Calculated properties

According to DFT (PBEsol), AgRbSiCl$_6$ (space group P312, trigonal) (external pressure of 2 GPa) has a median ħω of optical transitions of 9.112 eV. According to SG4, KCaPO4 (space group P21/c) has a calculated bandgap energy of 4.49 eV. According to DFT (r2SCAN), Ca2Pd6Ga (space group C2/m) (-2% uniaxial strain along [100]) has an electronic DOS in a window of about ±0.2 eV centered on the Fermi energy of 0.335 states/eV per atom, a strain energy of 2.528 meV/atom and a σ (uniaxial, tension positive) of -2.283 GPa. At the r2SCAN+rVV10 level, VWTa$_2$O$_8$ (space group P3m1, trigonal) shows a calculated bandgap energy of 0.00 eV. According to DFT (PBEsol), Al$_3$MnZr$_3$Si$_2$ (space group P$\bar{6}$2m, hexagonal) has a bulk modulus K of 138 GPa. At the PET-OMat-S (machine-learned potential) level, NiV$_{11}$ (space group Immm, orthorhombic) (remark: without LO-TO splitting) shows a highest Γ-point phonon frequency of 281 cm-1. According to HSE06+D3(BJ), C$_{22}$H$_{14}$N$_2$O$_2$S (space group C2/c, monoclinic) ((100) plane strained biaxially by +1.6%) (remark: doubtful) has a directionally averaged hole effective mass (harmonic mean) of 5.551 m_0. At the DFT (PBEsol) level, FeCo3 (space group Pmmn) (remark: doubtful: the run may have ended in a false, metastable or unconverged electronic or spin state) shows a V/N of 10.3 Å^3/atom. According to DFT-LDA, LaB6 (space group Pm-3m) (on the lattice of CaB6) has an electronic DOS in a window of about ±0.2 eV centered on the Fermi energy of 0.123 states/eV per atom. According to DSH, MgSO (space group Imm2, orthorhombic) has a calculated direct gap E$_g$,dir of 3.803 eV. According to vdW-DF-cx, MgTiAg4 (space group Cmmm) has an electronic DOS in a window of about ±0.2 eV centered on the Fermi energy of 0.491 states/eV per atom. According to hybrid DFT (HSE06), Ge3Si3N8 (space group R3) (+1.5% uniaxial strain along [0001]) has a V/N of 10.4 Å^3/atom. At the DFT (r2SCAN) level, W$_2$Nb$_2$CN$_2$ (space group C2, monoclinic) (chemically ordered, C2) shows an electronic DOS in a window of about ±0.4 eV centered on the Fermi energy of 0.332 states/eV per atom and an energy relative to the Imm2 ordering of -14.04 meV/atom. At the BLYP+D3(BJ) level, ordered ZnS$_{0.4}$Se$_{0.2}$Te$_{0.4}$ (space group Cm, monoclinic) shows a ΔE$_f$ of -0.67 eV/atom. According to HSE12, Sn2GeSi5 (space group Amm2) has a calculated bandgap energy of 1.09 eV. According to PBEsol+DMFT, Mn$_2$NbZrGe$_2$ (space group P4mm, tetragonal) (constrained to the ZrNbV$_2$Ge$_2$ lattice) has a calculated bandgap energy of 0.00 eV.